Within DFT-LDA, W2Cu [Fmmm] is found to have a formation energy of 0.3 eV per atom.

Within r2SCAN meta-GGA, ordered Ge₀.₄₃₇₅Si₀.₅₆₂₅ [No. 156] (remark: doubtful) is found to have a κL (⊥ c, 300 K) of 79.16 W m⁻¹ K⁻¹.

Within M06, Li₂HgBr₄ (lithium mercury bromide) [No. 121] (at 1 GPa) is found to have a theoretical minimum direct band gap of 4.217 eV.

SrTaP2O8 [C2/m] was studied in DFT (PBEsol), where its lowest Γ-point phonon frequency excluding acoustic modes (imaginary reported as negative) equals 31.26 1/cm.

Hf₅InN₄ (hafnium indium nitride) [No. 6] was studied in rVV10, where its aggregate compressional wave velocity VP equals 4.849 km/s, its transverse acoustic velocity vT in polycrystalline form equals 2.781 km/s and its θD^el equals 376.0 K.

Zr₃S₅Se [No. 8] was studied in rVV10 (remark: without LO-TO splitting), where its highest-frequency Γ mode without LO–TO splitting equals 315 1/cm.

Within HSE06 hybrid DFT, ordered Cd₀.₅Hg₀.₂₅Zn₀.₂₅Se [No. 8] (+1.6% biaxial strain in (001), no Poisson relaxation) is found to have a lowest Γ-point phonon frequency excluding acoustic modes (imaginary reported as negative) of 31.31 1/cm.

Ag₃AuTeSe [No. 146] (+1.6% equibiaxial strain in (0001)) was studied in PET-MAD-S 1.6 (machine-learned potential), where its lowest Γ-point phonon frequency excluding acoustic modes (imaginary reported as negative) equals 42.27 1/cm.

Within HISS, In₂TaAsO₈ [No. 65] is found to have a theoretical minimum direct band gap of 3.954 eV, a directionally averaged hole effective mass (harmonic mean) of 1.774 m₀, an arithmetic mean of the Voigt and Reuss shear moduli of 102.4 GPa, a Young's modulus E in the Hill approximation of 266.3 GPa, a νH of 0.300 and an aggregate compressional wave velocity VP of 6.929 km/s.

Ba₂Cu₃S₅ (barium copper sulfide) [No. 65] was studied in HSE06 hybrid DFT, where its density of states within about 0.2 eV of the Fermi energy equals 0.234 states/eV per atom.

ordered Hf₀.₂₅Zr₀.₇₅S₀.₂₅Te₁.₇₅ [No. 156] was studied in rev-vdW-DF2, where its density of states within about 0.4 eV of the Fermi energy equals 0.328 states/eV per atom.

Within LDA+SOC, CrAu3 [Pm-3m] is found to have a density of states within about 0.2 eV of the Fermi energy of 0.515 states/eV per atom, a mean Fermi velocity ⟨vF⟩ of 3.789 10⁵ m/s and a largest local magnetic moment (spin contribution) of 3.527 μ_B.

Within HSE06+D3(BJ), CrIrTe (chromium iridium telluride) [No. 63] is found to have a mean atomic volume of 18 Å3/atom.

Zr₂CoIr₃In₂ intermetallic [No. 21] (+3% equibiaxial strain in (010)) was studied in HSE06 hybrid DFT, where its lowest Γ-point phonon frequency excluding acoustic modes (imaginary reported as negative) equals 63.28 1/cm.

ordered In₀.₈Ga₀.₂P₀.₂Sb₀.₈ [No. 160] was studied in r2SCAN meta-GGA (remark: without LO-TO splitting), where its highest-frequency Γ mode without LO–TO splitting equals 300 1/cm.

PdNiGe (palladium nickel germanide) [No. 129] was studied in r2SCAN+rVV10, where its mean atomic volume equals 13 Å3/atom.